Task: estimate the DFT (PBEsol) result for hydrogen at the (001) twist boundary (Σ5) of fcc rhodium (1.38 solute atoms per nm²) (remark: the same calculation in r2SCAN missed its lab check).
Answer: segregation energy at the most stable site, relative to the most stable site in bulk Rh (negative = bound) -0.26 eV